First-principles data

Q: What does BEEF-vdW on rev-vdW-DF2 geometries give for an ordered monolayer of the amine C12H27N (R-NH2 → RNH2*, R = dodecyl) on bare monoclinic WO3(001) (1.84 molecules per nm², 1 per cell) (remark: this kind of calculation missed its lab check; such changes were mostly too negative)?
A: The coating-induced vacuum level shift without band bending is -1.26 eV.

Q: What does RPBE on rescaled r²SCAN geometries give for a free-standing 1.06 nm thick (110) film of IrAl (Pm-3m) (5 atomic layers, with 7.9 H atoms/nm² adsorbed in an ordered layer on the top face) (remark: not checked against measurements)?
A: The E_ads per H atom (vs. ½ H₂, negative = exothermic, ZPE excluded) is -0.52 eV.